* GaCu2Ca2 (Immm), relaxed using the r2SCAN functional, a the shortest axis and c the longest: HSE06 + Boltzmann transport with a constant mean free path (remark: not checked against measurements) transverse ordinary magnetoresistance Δρ/ρ_0 (three-axis mean, B × mean free path = 100 T·nm) 1.9 %, transverse ordinary magnetoresistance Δρ/ρ_0 (three-axis mean, B × mean free path = 1000 T·nm) 51 %, three-axis-averaged longitudinal orbital magnetoresistance at Bλ = 100 T·nm 0.88 %, three-axis-averaged longitudinal orbital magnetoresistance at Bλ = 1000 T·nm 19 %
* platinum dibismuthide (Pbca), relaxed using the r2SCAN functional, a the shortest axis and c the longest: r²SCAN + SOC + Boltzmann transport with a constant mean free path (remark: not checked against measurements; without dispersion, so weakly bound layers or chains may lie too far apart) transverse ordinary magnetoresistance Δρ/ρ_0 (three-axis mean, B × mean free path = 100 T·nm) 4.3 %, transverse ordinary magnetoresistance Δρ/ρ_0 (three-axis mean, B × mean free path = 1000 T·nm) 120 %, three-axis-averaged longitudinal orbital magnetoresistance at Bλ = 100 T·nm 1.2 %, three-axis-averaged longitudinal orbital magnetoresistance at Bλ = 1000 T·nm 14 %
* h-ZrRuP (P-62m), r2SCAN structure: PBEsol + Boltzmann transport with a constant mean free path (remark: not checked against measurements) transverse ordinary magnetoresistance Δρ/ρ_0 (three-axis mean, B × mean free path = 100 T·nm) 2.7 %, transverse ordinary magnetoresistance Δρ/ρ_0 (three-axis mean, B × mean free path = 1000 T·nm) 63 %, three-axis-averaged longitudinal orbital magnetoresistance at Bλ = 100 T·nm 1.3 %, three-axis-averaged longitudinal orbital magnetoresistance at Bλ = 1000 T·nm 27 %
* Ga7Pt3 (Im-3m), DFT-r2SCAN optimised crystal structure: LAK + Boltzmann transport with a constant mean free path (remark: not checked against measurements) transverse ordinary magnetoresistance Δρ/ρ_0 (three-axis mean, B × mean free path = 100 T·nm) 3.9 %, transverse ordinary magnetoresistance Δρ/ρ_0 (three-axis mean, B × mean free path = 1000 T·nm) 63 %, three-axis-averaged longitudinal orbital magnetoresistance at Bλ = 100 T·nm 2.3 %, three-axis-averaged longitudinal orbital magnetoresistance at Bλ = 1000 T·nm 34 %